Calculated properties

Ag3 Ba2 In3 Sr1 Y3 (Imm2) was studied in DFT-PBEsol, where its near-Fermi-level density of states (DOS, window half-width ≈ 0.4 eV) equals 0.718 states/eV per atom and its mixing energy relative to SrYAgIn and BaYAgIn in the F-43m structure equals 2.722 meV per atom.
A neutral Ta vacancy in O6 Ta2 Ti1 (P42/mnm) (36-atom cell) was studied in DFT-HSE06, where its near-Fermi-level density of states (DOS, window half-width ≈ 0.4 eV) equals 0.069 states/eV per atom, its spin polarisation in the vicinity of the Fermi level equals 26.52 %, its net μ_spin per cell equals 3 Bohr magnetons and its largest on-site spin moment equals 0.754 Bohr magnetons.
Hf1 Te1 (P4/nmm) was studied in OFR2, where its near-Fermi-level density of states (DOS, window half-width ≈ 0.4 eV) equals 0.653 states/eV per atom.
A neutral Pt vacancy (site 3 of 3) in VPt5Ni6 (Immm) (36-atom cell) was studied in HSE03, where its near-Fermi-level density of states (DOS, window half-width ≈ 0.4 eV) equals 0.847 states/eV per atom.
A B dopant on a N site (next to 3 Hf and 3 Zr) in Hf1 N2 Nb1 Zr1 (R3m) (12.5% B) was studied in DFT-PBEsol, where its near-Fermi-level density of states (DOS, window half-width ≈ 0.4 eV) equals 0.391 states/eV per atom.
Within optB86b-vdW, a neutral H interstitial in Ag10 Ba1 Zn2 (P-1) (26-atom cell) is found to have a near-Fermi-level density of states (DOS, window half-width ≈ 0.4 eV) of 0.309 states/eV per atom.
Mg substituting for Si in Heusler MnCo2Si (Fm-3m) (1 in 8) was studied in MS-PBEl, where its near-Fermi-level density of states (DOS, window half-width ≈ 0.4 eV) equals 0.329 states/eV per atom, its spin polarisation in the vicinity of the Fermi level equals 95.47 %, its net μ_spin per cell equals 38 Bohr magnetons and its largest on-site spin moment equals 3.035 Bohr magnetons.
Within LAK, a neutral C vacancy (next to 1 C) in C1 Si2 (P2/m) (24-atom cell) is found to have a near-Fermi-level density of states (DOS, window half-width ≈ 0.4 eV) of 0.163 states/eV per atom.